Q: What does r2SCAN give for SnHgCu2Te2Se2 in C2?
A: The mean atomic volume is 27.4 Å3/atom.

Q: What does HSE06 give for Y15Ag16SbSe32 in P1?
A: The mean atomic volume is 25.1 Å3/atom.

Q: What does r2SCAN give for KSr3Sn11ReO16 in P1?
A: The mean atomic volume is 18.7 Å3/atom.

Q: What does r2SCAN give for ZnSrB2O5 in P-1?
A: The mean atomic volume is 11.7 Å3/atom.